{"compound": "W(CO)₄* on W(110)", "method": "rev-vdW-DF2", "remark": "this method missed its lab check", "ΔE_form (ref. W(s), CH₄(g), H₂O(g), H₂(g)) [eV]": 3.88}
{"compound": "platinum silicide", "space_group": "Pnma, no. 62", "system": "off-center B on the Pt site", "method": "PBEsol + defect scattering theory", "remark": "not checked against measurements; the crystal distorts easily, so it may depend on the cell; a host atom left its site as it relaxed", "direction-averaged residual resistivity per atomic percent in the dilute limit [μΩ cm per at.%]": 49.7, "a-axis residual resistivity per atomic percent in the dilute limit [μΩ cm per at.%]": 47.8, "b-axis residual resistivity per atomic percent in the dilute limit [μΩ cm per at.%]": 43.1, "c-axis residual resistivity per atomic percent in the dilute limit [μΩ cm per at.%]": 58.1}
{"compound": "an isolated pair of neutral In and Os atoms", "system": "lowest electronic state found, spin-unrestricted", "method": "scalar-relativistic Hartree-Fock", "remark": "unlike r2SCAN's", "number of spin-up minus spin-down electrons with the atoms 1.5 Å apart": 3, "number of spin-up minus spin-down electrons with the atoms 1.6 Å apart": 3}
{"compound": "substitutional gallium (Ga_In) with additional hydrogen near the a-HfO₂/a-In₂O₃ heterointerface", "system": "3.1 Å into the amorphous In2O3 from interface 1", "method": "hybrid DFT (HSE06)", "remark": "one site in one model; one charge is only metastable; the glass itself may hold the carrier; this method missed its lab check", "+3/+2 trap level above the valence band edge of amorphous In₂O₃ [eV]": 2.13}
{"compound": "one Sn atom on free-standing pristine monolayer 1H-MoTe2", "system": "at the transition state for passing through", "method": "r2SCAN+rVV10", "remark": "the top is a crossing of two electronic states", "vertical distance from the sheet midplane [Å]": 1.00, "electrons lost by Sn according to Bader charge analysis [e]": 0.54, "Hirshfeld spin moment of Sn [Bohr magnetons]": 0.03, "net spin magnetization [Bohr magnetons]": 0, "minimum Sn–Te separation [Å]": 2.63, "minimum Sn–Mo separation [Å]": 2.67}
{"compound": "one Zn atom filling a single Ni vacancy 1.6 Å beneath the Ni/Si-terminated (010) facet of NiSi", "system": "axes b < a < c", "method": "RPBE on rescaled rev-vdW-DF2 geometries", "remark": "the same calculation in rev-vdW-DF2 missed its lab check on pure metals; metastable, as a structure with a displaced host atom lies lower", "substitution energy ΔE_sub (Zn source: solid Zn, Ni sink: bulk ferromagnetic Ni) [eV]": 1.83, "ΔE_seg (this site minus the equivalent site at 5.0 Å depth) [eV]": -0.21}
{"compound": "ferroelectric Pca2_1 Hf₀.₅Zr₀.₅O₂(001) film sandwiched between Pt(111) electrodes under short-circuit conditions", "system": "8 cation planes thick, ordered alloy, fcc Pt strained to fit the film, abrupt single-domain model, polarization counted from cubic fluorite", "method": "r2SCAN+rVV10", "remark": "not checked against measurements; the electrode is strained by up to 5.7%; an electrode reconstructed", "internal electric field along the film normal (positive along the polarization) [MV/cm]": 0.7}
{"compound": "gas-phase reaction InH2(OH) → InH + H2O", "method": "transition-state theory on CCSD(T)//PBE0-D3(BJ)", "remark": "not checked against measurements", "log10[k∞(200 °C)/s⁻¹]": -7.1, "log10[k∞(300 °C)/s⁻¹]": -3.5, "log10[k∞(400 °C)/s⁻¹]": -0.9}
{"compound": "α-quartz SiO₂(0001) terminated by 9.7 geminal silanols per nm², after OH → Cl exchange of 9.7 per nm²", "system": "1.44 nm² cell", "method": "RPBE//r2SCAN+rVV10", "remark": "a rebuilt layer, which a real surface needn't reach", "modification-induced vacuum level shift, measured against the potential deep inside the slab [eV]": 0.38}
{"compound": "bare Rh(111)", "system": "O atom (bonded to C, and to Rh of the surface; accepting an H bond from O) of intact adsorbed hexafluoroacetylacetone (enol), coverage 1.01 per nm²", "method": "r2SCAN ΔSCF on r2SCAN+rVV10 geometries", "remark": "its lab check passed, but had no case like this", "Fermi-referenced O 1s XPS binding energy calibrated to a single measured peak [eV]": 530.37}
{"compound": "pristine AlN (101̄0) facet", "system": "surface Al atom (bonded to 3 N, and to C of the adsorbate; 0.1 Å above the adsorbate-free surface's top heavy atom; one of 2 alike) beside intact adsorbed InMe3, coverage 1.08 per nm²", "method": "PBEsol ΔSCF on r2SCAN+rVV10 geometries", "remark": "its lab check passed, but had no case like this; partly dissociated, with a bond stretched by over 18%; at best metastable, as a reacted form is lower", "ΔEB(Al 2p3/2) relative to the substrate line [eV]": -0.08}
{"compound": "β-silicon nitride", "system": "interstitial Ir atom (Irᵢ), net spin 1 μB at charge -2 and 0 μB at charge -3, in a metastable form at charge -2", "method": "HISS", "remark": "one charge is never the lowest (negative U); this method missed its lab check", "transition level ε(−2/−3) measured from the VBM [eV]": 4.52, "transition level ε(−2/−3) measured down from the CBM [eV]": 2.11}